AuAsO₂ (space group P2₁/m); optB88-vdW; volume: 15.0 Å³ per atom
La₃SbBiAs (space group C2/c); r²SCAN; volume: 34.0 Å³ per atom
Ca₂ScAgO₄ (space group P4/mmm); HSE; theoretical E_g^dir: 3.450 eV
Al2In2PAs3 (space group C2/m), +2.4% biaxial strain in the (001) plane; r²SCAN; volume: 20.7 Å³ per atom